Calculated properties

Calculations on an In atom (bonded to 6 O; 3.99 Å from the defect) at interstitial H (charge -1; as H on metal; nearest metals Zn at 1.6 Å, In at 1.9 Å, Zn at 2.2 Å, In at 3.2 Å and In at 3.2 Å) in amorphous indium-zinc oxide (1:1 In:Zn) with r²SCAN (remark: such values missed their lab check, which had only other elements; a learned potential made the glass; usually not the lowest form at this charge) yield a quadrupole coupling C_Q of ¹¹⁵In of -174 MHz and a field-gradient asymmetry η of 0.24. With PBEsol ΔSCF on HSE06 geometries, we obtain for an O atom (bonded to 1 H at 1.00 Å, 1 Zn at 1.99 Å and 1 In at 2.08 Å; bonded to the added H; 2.1 Å into the amorphous InGaZn4O7 from the interface) at N on O's site with added H (charge +6; 4.0 Å into the amorphous InGaZn4O7 from the interface) in a stack of amorphous HfO₂ film on amorphous InGaZn₄O₇ (remark: atoms' shifts narrowly missed their lab check; one small model of the interface; includes a wider rearrangement of the stack; an unsure alignment; atoms move off their sites) a core-level O 1s binding-energy shift (relative to the mean line inside the amorphous InGaZn4O7 without the defect) of 1.25 eV, an initial-state part of the O 1s shift (relative to the mean line inside the amorphous InGaZn4O7 without the defect) of 0.60 eV and a final-state (screening) part of the O 1s shift (relative to the mean line inside the amorphous InGaZn4O7 without the defect) of 0.65 eV. With HSE06, we obtain for Ir replacing Hf (IrHf) in monoclinic HfO₂ in P2₁/c, monoclinic (charge 0, spin 1/2, about C1 symmetry, nucleus: O with 1 Ir at 2.09 Å and 3 Hf at 2.17 to 2.29 Å, 2.09 Å from the atom with the most spin) a principal ¹⁷O hyperfine value (smallest in size) of -4.46 MHz, a principal ¹⁷O hyperfine value (middle in size) of -5.95 MHz, a principal ¹⁷O hyperfine value (largest in size) of -26.7 MHz and a core-polarization part of the isotropic ¹⁷O hyperfine coupling of 4.50 MHz. With r²SCAN, we obtain for an Sb atom dissolved interstitially in amorphous AlN (q = +3, average of the lowest-energy sites of the cells) (remark: a learned potential made the glass) a Bader charge of Sb of 1.39 e and a net spin moment of 0.0 μB. With HSE06, we obtain for an O vacancy near the interface in Hf₀.₅Zr₀.₅O₂/SiO₂/Si(001) (3.6 Å into the amorphous Hf0.5Zr0.5O2 from interface 2, the first interface of SiO2 with Hf0.5Zr0.5O2, at a site bonded to 1 Hf + 3 Zr) (remark: one site in one model) a net spin moment (charge state +1) of 1 μB, a shortest distance across the vacancy, Zr-Hf (charge state +1) of 3.17 Å and a largest Hirshfeld spin of one atom, on Zr (charge state +1) of 0.35 μB. With ωB97M-V/SMD//B3LYP-D4, we obtain for acid hydrolysis of the Ge-Ge bond of GeH(OH)₂-GeH₃ with H₃O⁺ in aqueous solution (germanium cluster model) (adduct-free direct pathway, 1 M etchant, 3 added explicit waters) (remark: this method missed its lab check; probably too high, as the hydronium must stay beside the bond) an electronic energy of the reactant complex relative to the separated reactants of -46.7 kJ/mol, an electronic energy of the first transition state relative to the separated reactants (Ge-O forms, Ge-Ge breaks and H transfer) of 125.2 kJ/mol, an electronic energy of the intermediate relative to the separated reactants (with the bond broken and a new group on the center) of 118.7 kJ/mol, an electronic energy of the second transition state relative to the separated reactants (2 H transfers) of 123.5 kJ/mol and an electronic energy of the product complex relative to the separated reactants of -37.4 kJ/mol. Calculations on V_Ga near the interface of SiO₂ on the polar faces of Al₀.₂₅Ga₀.₇₅N (interface 1 (SiO₂ against metal-polar (0001) Al₀.₂₅Ga₀.₇₅N), 5.8 Å into Al₀.₂₅Ga₀.₇₅N, bonded to 4 N) with HSE06 (remark: one site in one model; the defect moves or rebonds away from this site; a broken-symmetry spin state; this method missed its lab check) yield an effective correlation energy U (charge +1) of 0.05 eV. Calculations on Y replacing Si (YSi) in zincblende SiGe in F4̄3m, cubic (an ordered alloy, charge 0, spin 1/2, about Cs symmetry, nucleus: Ge with 4 Si at 2.39 to 2.42 Å, 3.19 Å from the atom with the most spin, mean of 2 alike) with HSE06 (remark: sensitive to the k-mesh) yield a net spin on the atom (in its Voronoi cell) of 0.022 electrons, a net s spin on the atom (in its PAW sphere) of 0.003 electrons, a net p spin on the atom (in its PAW sphere) of 0.005 electrons and a net d spin on the atom (in its PAW sphere) of 0.005 electrons.